First-principles data

- LiMg11HgAu5Al6O24 (P-1): r²SCAN with independent particles and HSE06's gap spread of the absorption onset energy E_onset between polarisations 2.08 eV, high-frequency dielectric constant ε_∞ in the independent-particle approximation 4.91, photovoltaic efficiency limit for an absorber thickness of 500 nm 10.6 %
- CaSi2Se2 (P-3m1): r²SCAN with independent particles and HSE06's gap spread of the absorption onset energy E_onset between polarisations 1.24 eV, high-frequency dielectric constant ε_∞ in the independent-particle approximation 7.26, photovoltaic efficiency limit for an absorber thickness of 500 nm 26.8 %, absorption coefficient at 589 nm 3.43 per μm
- LiMgGa2AlTe4 (P21/c): r²SCAN+rVV10 with independent particles and HSE06's gap spread of the absorption onset energy E_onset between polarisations 0.95 eV, high-frequency dielectric constant ε_∞ in the independent-particle approximation 7.62, photovoltaic efficiency limit for an absorber thickness of 500 nm 22.5 %, absorption coefficient at 589 nm 4.68 per μm
- GaGeSe (P-3m1): r²SCAN+D4 with independent particles and HSE06's gap spread of the absorption onset energy E_onset between polarisations 1.45 eV, photovoltaic efficiency limit for an absorber thickness of 500 nm 24.8 %, high-frequency dielectric constant ε_∞ in the independent-particle approximation 8.89, absorption coefficient at 589 nm 2.24 per μm